DFT results

LDA run on S4 Sn1 Ta1 (space group P-3m1) finished: mean density of states in a window of roughly ±0.4 eV centred on EF = 0.294 states/eV per atom
WC run on Ca2 O6 Ru1 Zr1 (space group I4/m) finished: mean density of states in a window of roughly ±0.4 eV centred on EF = 0.291 states/eV per atom, spin polarization near the Fermi level = -66.20 %, largest local magnetic moment (spin contribution) = 1.343 μ_B
r²SCAN run on face-centered cubic Pt (remark: doubtful) finished: mean density of states in a window of roughly ±0.4 eV centred on EF = 1.483 states/eV per atom
r²SCAN+rVV10 run on Co1 Ni1 Si4 (space group P4/mmm), gold at the nickel position, 1-in-4 replacement finished: mean density of states in a window of roughly ±0.4 eV centred on EF = 0.159 states/eV per atom
PBEsol run on ZrN (space group I4/mmm), under -0.75% of biaxial strain in the (001) plane finished: mean density of states in a window of roughly ±0.4 eV centred on EF = 0.322 states/eV per atom
r²SCAN run on S3 Sn1 Te1 Ti1 (space group P3m1), with -0.5% equibiaxial strain parallel to (0001) in the ordered crystal's frame finished: mean density of states in a window of roughly ±0.4 eV centred on EF = 0.178 states/eV per atom
PBE+rVV10L run on ordered FeSn0.125Ge0.125Si0.75 (space group R3) finished: mean density of states in a window of roughly ±0.4 eV centred on EF = 0.740 states/eV per atom, spin polarization near the Fermi level = -44.11 %, largest local magnetic moment (spin contribution) = 1.816 μ_B
PBEsol run on As1 Cr1 In1 O6 (space group P312) finished: mean density of states in a window of roughly ±0.4 eV centred on EF = 0.294 states/eV per atom, spin polarization near the Fermi level = 99.80 %, largest local magnetic moment (spin contribution) = 2.103 μ_B
RPBE run on C1 Hf2 N3 Zr2 (space group P-6m2), neutral nitrogen-on-carbon antisite defect, 32-atom host supercell finished: mean density of states in a window of roughly ±0.4 eV centred on EF = 0.271 states/eV per atom
LDA run on TiP-type ZrAs, lead at the arsenic position (site 2 of 2), 1-in-16 replacement finished: mean density of states in a window of roughly ±0.4 eV centred on EF = 0.374 states/eV per atom
PBEsol run on As2 Cd2 Eu1 (space group P-3m1) (remark: doubtful) finished: mean density of states in a window of roughly ±0.4 eV centred on EF = 0.533 states/eV per atom
AM05 run on tetragonal BaFe2As2 (space group I4/mmm) finished: mean density of states in a window of roughly ±0.4 eV centred on EF = 0.862 states/eV per atom
revPBE run on rutile MoO2 (space group P42/mnm), neutral H interstitial, 24-atom cell (remark: doubtful) finished: mean density of states in a window of roughly ±0.4 eV centred on EF = 0.378 states/eV per atom, spin polarization near the Fermi level = 44.60 %, total magnetization of the cell = 16.46 μ_B, largest local magnetic moment (spin contribution) = 1.905 μ_B
optB86b-vdW run on NiAuSn6Bi2 (space group C2), In substituting for Sn (site 1 of 3), 5.56% In finished: mean density of states in a window of roughly ±0.4 eV centred on EF = 0.443 states/eV per atom
revPBE run on A15 Ta3Sn (remark: doubtful) finished: mean density of states in a window of roughly ±0.4 eV centred on EF = 0.910 states/eV per atom
r²SCAN+D3(BJ)-ATM run on ordered Hf0.125Zr0.875N (space group C2/m), neutral hydrogen interstitial defect, 32-atom host supercell finished: mean density of states in a window of roughly ±0.4 eV centred on EF = 0.314 states/eV per atom
PBEsol run on Nb1 Si4 Ti1 (space group F222), zirconium at the titanium position, 25% Zr-doped finished: mean density of states in a window of roughly ±0.4 eV centred on EF = 0.286 states/eV per atom
LDA run on Li1 N1 Pb1 (space group P42/mmc) finished: mean density of states in a window of roughly ±0.4 eV centred on EF = 0.250 states/eV per atom
PBEsol run on Ag1 Zn2 (space group P63/mmc) (remark: doubtful) finished: mean density of states in a window of roughly ±0.4 eV centred on EF = 0.195 states/eV per atom
PBEsol run on Heusler VFe2Al, neutral vanadium-on-aluminum antisite defect, 32-atom host supercell finished: mean density of states in a window of roughly ±0.4 eV centred on EF = 0.877 states/eV per atom
PBEsol run on ordered W0.5Mo0.5Ge2 (space group Cmme) finished: mean density of states in a window of roughly ±0.4 eV centred on EF = 0.254 states/eV per atom
PBE run on Si4 Ta1 Ti3 (space group Pmmm), neutral tantalum monovacancy, 32-atom host supercell finished: mean density of states in a window of roughly ±0.4 eV centred on EF = 0.639 states/eV per atom
revPBE run on ordered Hf0.5Zr1.5Au3In3 (space group Fmm2), neutral indium monovacancy (next to 6 Au, 1 Hf, 2 In and 3 Zr), 32-atom host supercell finished: mean density of states in a window of roughly ±0.4 eV centred on EF = 0.678 states/eV per atom
PBEsol run on C15 HfZn2 (space group Fd-3m), Ta substituting for Hf, 12.5% Ta finished: mean density of states in a window of roughly ±0.4 eV centred on EF = 0.888 states/eV per atom
LDA run on θ-CuGa2, neutral copper-on-gallium antisite defect, 24-atom host supercell finished: mean density of states in a window of roughly ±0.4 eV centred on EF = 0.275 states/eV per atom
LDA run on Mo3 Ni2 (space group C2/m) finished: mean density of states in a window of roughly ±0.4 eV centred on EF = 0.656 states/eV per atom
revPBE run on ordered Sn0.125Ge0.75Si0.125 (space group P3m1), boron at the silicon position, 1-in-4 replacement (remark: doubtful) finished: mean density of states in a window of roughly ±0.4 eV centred on EF = 0.086 states/eV per atom
PBEsol run on In2Ga4AsSb5 (space group Pm), neutral Sb vacancy (site 2 of 5), 24-atom cell finished: mean density of states in a window of roughly ±0.4 eV centred on EF = 0.188 states/eV per atom
r²SCAN run on C3 Hf2 Ti1 (space group Cmmm) finished: mean density of states in a window of roughly ±0.4 eV centred on EF = 0.128 states/eV per atom
AM05 run on N2 Nb1 Ti1 (space group I41/amd), sulfur at the nitrogen position, 6.25% S-doped finished: mean density of states in a window of roughly ±0.4 eV centred on EF = 0.420 states/eV per atom
PBE run on Au4 Bi1 Sn1 (space group R3), indium at the bismuth position, 1-in-4 replacement finished: mean density of states in a window of roughly ±0.4 eV centred on EF = 0.346 states/eV per atom
r²SCAN run on Ni2Zn2SbAs (space group P4mm) finished: mean density of states in a window of roughly ±0.4 eV centred on EF = 0.374 states/eV per atom